Compound  System  Method  on-site force constant of Co along the softest direction [eV/Å²]  on-site IFC of Co (intermediate axis) [eV/Å²]  on-site force constant of Co along the stiffest direction [eV/Å²]
monoclinic HfO2  Co-for-Hf substitution, defect charge -2, spin magnetic moment 3 μ_B  DFT-HSE06  6.8  8.6  10.0